According to r2SCAN, the (010) surface of InGaAlP3 (Imm2) (9.9 Å film) has an electron affinity of 4.29 eV.
According to HSE06@PBE, the (010) surface of M'-YTaO4 (P2/c) (5.4 Å film) has an electron affinity of 2.26 eV.
At the rev-vdW-DF2 level, a sheet of Ge2SSe (P21/m) (1 layer) shows an electron affinity of 3.48 eV.
According to PBE, a (11-20)-oriented trigonal Al3PAs2 surface (P3m1, No. 156) (film 7.9 angstroms in thickness) has an electron affinity of 4.25 eV.
At the PBE+D3(BJ) level, a sheet of Al2SeS (P-3m1) (2 layers) shows an electron affinity of 4.16 eV.
Experiment gives the (110) surface of GaAs (F-43m) an electron affinity of 4.07 eV (single crystal, (110) face, photoelectric threshold minus gap). According to HSE06@PBE, a (110)-oriented zinc-blende gallium monoarsenide surface (film 4.1 angstroms in thickness) has an electron affinity of 3.39 eV.
At the r²SCAN+D3(BJ)-ATM level, a (11-20)-oriented rhombohedral Li2TaNbO6 surface (R-3, No. 148) (film 10.3 angstroms in thickness) shows an electron affinity of 3.65 eV.
According to rev-vdW-DF2, an atomically thin sheet of 2H-tungsten(IV) telluride (3 layers thick) has an electron affinity of 3.91 eV.
At the optB88-vdW level, the (100) surface of CsScF4 (I-4m2) (4.1 Å film) shows an electron affinity of 2.01 eV.
At the HSE06@PBE level, a (010)-oriented orthorhombic Na3AlGeSe surface (Ima2, No. 46) (film 6.9 angstroms in thickness) shows an electron affinity of 1.88 eV.
At the HSE06@PBE level, a (11-20) film of LiInS2 (about 8 Å thick (on the ordered crystal's own axes)) shows an electron affinity of 3.59 eV.
According to r2SCAN, a (11-20)-oriented rhombohedral In5As2Sb3 surface (R3m, No. 160) (film 9.0 angstroms in thickness) has an electron affinity of 3.87 eV.
According to r2SCAN, a (110)-oriented surface of cubic NaH (sodium hydride) (Fm-3m, No. 225) (film 8.5 angstroms in thickness) has an electron affinity of 0.99 eV.
At the PBE level, a (11-20)-oriented trigonal GaAlNAs surface (P3m1, No. 156) (film 3.6 angstroms in thickness) shows an electron affinity of 3.30 eV.
According to PBEsol, the (001) surface of wolframite-type ScTaO4 (P2/c) (10.1 Å film) has an electron affinity of 3.25 eV.
According to HSE06@PBE, a (100)-oriented orthorhombic InGaS2 surface (Pmn2_1, No. 31) (film 5.7 angstroms in thickness) has an electron affinity of 4.57 eV.
According to HSE06, a (11-20)-oriented trigonal CdHgZnSe3 surface (P3m1, No. 156) (film 4.2 angstroms in thickness) has an electron affinity of 3.57 eV.
According to PBEsol, a (10-11)-oriented trigonal Li2SnN2 surface (P-3m1, No. 164) (film 10.0 angstroms in thickness) has an electron affinity of 2.27 eV.
At the PBE0@PBE level, a (001)-oriented tetragonal germanium oxide surface (film 8.7 angstroms in thickness) shows an electron affinity of 5.79 eV.
Experimentally, the (110) surface of GaSb (F-43m) has an electron affinity of 4.06 eV (single crystal, (110) face, photoelectric threshold minus gap). According to rev-vdW-DF2, a (110)-oriented zinc-blende gallium(III) antimonide surface (F-43m, No. 216) (film 17.6 angstroms in thickness) has an electron affinity of 4.25 eV.
Experimentally, TiO2 (rutile, P42/mnm) has an electron affinity of 4 eV. According to PBEsol, a (010)-oriented baddeleyite-type titanium(IV) oxide surface (film 7.3 angstroms in thickness) has an electron affinity of 3.82 eV.
At the HSE06 level, the (100) surface of Pb3S2Se (C2/m) (6.4 Å film) shows an electron affinity of 4.17 eV.
According to PBEsol, a (001)-oriented tetragonal γ-lithium metaaluminate surface (film 9.4 angstroms in thickness) has an electron affinity of 2.53 eV.
As measured, LiF (Fm-3m) has an electron affinity of 1 eV (nanostructure, 15 nm nanocrystalline film on Si(001), not epitaxial, (e). According to PBEsol, a (110)-oriented surface of griceite (lithium fluoride) (film 4.3 angstroms in thickness) has an electron affinity of 1.07 eV.